Calculated properties

1. ordered Hf₀.₂₅Zr₀.₅Ti₀.₂₅O₂ [P4̄2m], Oᵢ×, 24-site supercell, all Δμ = 0 relative to the elemental phases: MACE-MPA-0 (machine-learned potential) E_f 2.1 eV
2. ordered Mg₀.₂Zn₀.₈S₀.₂Se₀.₈ [R3m], V_Se× (site 1 of 4), 30-site supercell, all Δμ = 0 relative to the elemental phases: GGA-PBEsol E_f 3.3 eV
3. GeSi3 [P3m1], neutral Ge vacancy (site 3 of 4), 48-atom cell, Si-rich: r²SCAN+rVV10 (remark: doubtful: it includes the strain energy of another functional's geometry) E_f 3.3 eV
4. Mg8S7Se [P3m1], neutral Mg vacancy (site 7 of 8), 48-atom cell, from the pure elements: PET-OMat-S (machine-learned potential) E_f 5.5 eV
5. Sb4Se3Te3 [P-1], neutral Te vacancy (3-fold site), 30-atom cell, from the pure elements: r²SCAN+rVV10 (remark: doubtful: it includes the strain energy of another functional's geometry) E_f 1.4 eV
6. ordered Sn₀.₅Ge₀.₂₅Si₀.₂₅ [P3m1], Geᵢ×, 32-site supercell, all Δμ = 0 relative to the elemental phases: LAK (remark: doubtful: it includes the strain energy of another functional's geometry) E_f 3.1 eV
7. ordered In₀.₃₇₅Ga₀.₆₂₅N [P3m1], V_Ga× (site 1 of 5), 48-site supercell, all Δμ = 0 relative to the elemental phases: GGA-PBEsol E_f 7.0 eV
8. ordered Sn₀.₅Si₀.₅C [P3m1], V_C× (site 1 of 6), 36-site supercell, all Δμ = 0 relative to the elemental phases: BLYP (remark: doubtful: it includes the strain energy of another functional's geometry) E_f 1.0 eV
9. BN [P-6m2], neutral H interstitial, 36-atom cell, B-rich: r²SCAN+rVV10 (remark: doubtful: it includes the strain energy of another functional's geometry) E_f 3.6 eV
10. GaAlNAs [R3m], As_N×, 28-site supercell, all Δμ = 0 relative to the elemental phases: MACE-MPA-0 (machine-learned potential) E_f 0.5 eV
11. Al₂AsPO₈ [P222], Oᵢ×, 24-site supercell, all Δμ = 0 relative to the elemental phases: PBE+D3(BJ) E_f 0.9 eV
12. ordered In₀.₅Al₀.₅N [P3m1], V_Al×, 36-site supercell, all Δμ = 0 relative to the elemental phases: optB88-vdW (remark: doubtful: it includes the strain energy of another functional's geometry) E_f 8.6 eV
13. ordered Sn₀.₂₅Ge₀.₆₂₅Si₀.₁₂₅ [P3m1], Ge_Si×, 32-site supercell, all Δμ = 0 relative to the elemental phases: GGA-PBE (remark: doubtful: it includes the strain energy of another functional's geometry) E_f -0.1 eV
14. TiSnS2Te2 [P3m1], neutral S interstitial, 24-atom cell, from the pure elements: PET-OMat-S (machine-learned potential) (remark: doubtful: it includes the strain energy of another functional's geometry) E_f 0.0 eV
15. NbWSe₄ [Pmmn], V_Nb×, 24-site supercell, all Δμ = 0 relative to the elemental phases: DFT-LDA (remark: doubtful: it includes the strain energy of another functional's geometry) E_f 5.2 eV
16. BaSrZrGeO6 [F-43m], neutral Sr-on-Ba antisite, 40-atom cell, from the pure elements: DFT-LDA (remark: doubtful: it includes the strain energy of another functional's geometry) E_f 0.0 eV
17. FeB-type HfSi [Pnma], neutral Si-on-Hf antisite, 32-atom cell, Si-rich: LAK (remark: doubtful: it includes the strain energy of another functional's geometry) E_f 3.1 eV
18. tetragonal Pt₂Si, Pt_Si×, silicon-rich, 24 atoms/cell: SevenNet-l3i5 (machine-learned potential) (remark: doubtful) E_f 3.5 eV
19. TaMoS₃Se [P3m1], Mo_Ta×, 24-site supercell, all Δμ = 0 relative to the elemental phases: PET-OMat-S (machine-learned potential) (remark: doubtful: it includes the strain energy of another functional's geometry) E_f 0.5 eV
20. CuAl₇ [C2/m], V_Al× (site 4 of 4), aluminum-rich, 32 atoms/cell: GGA-PBEsol E_f 0.7 eV
21. NaFeAs [P4/nmm], Na_As×, 24-site supercell, all Δμ = 0 relative to the elemental phases: GGA-PBEsol (remark: doubtful) E_f 4.0 eV
22. HfZr₂N₃ [P3̄m1], V_N× (next to 3 Hf and 3 Zr), 24-site supercell, all Δμ = 0 relative to the elemental phases: GGA-PBEsol E_f 3.7 eV
23. Al₂O₃ [R3m], V_O× (site 2 of 3), oxygen-rich, 35 atoms/cell: r²SCAN E_f 7.3 eV
24. In₂GaP₃ [P3m1], V_P× (next to 1 Ga and 3 In), 24-site supercell, all Δμ = 0 relative to the elemental phases: PBEsol+D3(BJ) (remark: doubtful: it includes the strain energy of another functional's geometry) E_f 2.7 eV
25. ordered RuGe₀.₇₅Si₀.₂₅ [R3], V_Si×, 32-site supercell, all Δμ = 0 relative to the elemental phases: PET-OMAD-S (machine-learned potential) E_f 3.2 eV
26. BiSb3Se3Te3 [Cm], neutral Sb vacancy (site 3 of 3), 30-atom cell, from the pure elements: DFT-LDA (remark: doubtful: it includes the strain energy of another functional's geometry) E_f 2.7 eV
27. Cu2Al3 [P-1], neutral N interstitial, 35-atom cell, Cu-rich: PET-OMAD-S (machine-learned potential) E_f -0.8 eV
28. MoSSe [P-6m2], neutral S vacancy, 24-atom cell, from the pure elements: DFT-LDA (remark: doubtful: it includes the strain energy of another functional's geometry) E_f 3.7 eV
29. ordered In₀.₇₅Ga₀.₂₅Te₀.₂₅Se₀.₇₅ [P3m1], V_Se× (site 3 of 3), 32-site supercell, all Δμ = 0 relative to the elemental phases: PET-OMat-S+D3(BJ) (machine-learned potential) E_f 2.4 eV
30. NbS₂, V_S× in a sheet, sulfur-rich, 36 atoms/cell: SevenNet-l3i5 (machine-learned potential) E_f 2.0 eV
31. ordered Ge₀.₅Si₂.₅N₄ [R3̄m], V_Si× (6-fold site), 28-site supercell, all Δμ = 0 relative to the elemental phases: GGA-PBE (remark: doubtful: it includes the strain energy of another functional's geometry) E_f 8.8 eV
32. ordered Sc₀.₆In₀.₂Al₀.₂N [R3m], Al_Sc× (site 3 of 3), 30-site supercell, all Δμ = 0 relative to the elemental phases: PET-OMat-S (machine-learned potential) E_f 2.1 eV